| compound | space group | theory | result |
|---|---|---|---|
| Pd6FeMn | P4/mmm, tetragonal | DFT (r2SCAN) | ⟨q_Bader⟩(Mn) 0.95 e; ⟨q_Bader⟩(Fe) 0.85 e; ⟨q_Bader⟩(Pd) -0.30 e |
| PuPbBr6 | C2/m, monoclinic | r2SCAN+rVV10 | μ0M 0.16 T |
| SrCI | C2/m, monoclinic | r2SCAN+rVV10 | Bader volume averaged over Sr sites 19.6 Å³; Bader volume averaged over C sites 19.8 Å³; Bader volume averaged over I sites 54.6 Å³ |
| K2AuHF6 | P-1, triclinic | hybrid DFT (HSE06) | theoretical lowest direct bandgap 4.77 eV; theoretical energy gap including spin-orbit interaction 4.64 eV; theoretical spin-orbit-corrected direct band-gap energy 4.68 eV |
| Sr2VMoO6 | P2/m | r2SCAN+U | total magnetic moment per atom 0.00 μB/atom |
| cesium uranyl bromide (Cs2UO2Br4) | P21/c, monoclinic | DFT (r2SCAN) | r2SCAN gap without SOC 2.15 eV |
| ZnSr2O3 | Pnma, orthorhombic | DFT (r2SCAN) | band gap pressure coefficient 56.0 meV/GPa; theoretical band-gap deformation potential dE_g/d ln V -5.38 eV; theoretical direct band gap deformation potential ∂Eg,dir/∂ln V -5.38 eV; bulk modulus under hydrostatic loading 96.1 GPa |
| HgLaSi | Cmcm, orthorhombic | DFT (r2SCAN) | absorptive part of the interband relative permittivity at 3 eV 11; absorptive part of the interband relative permittivity at 5 eV 7.4 |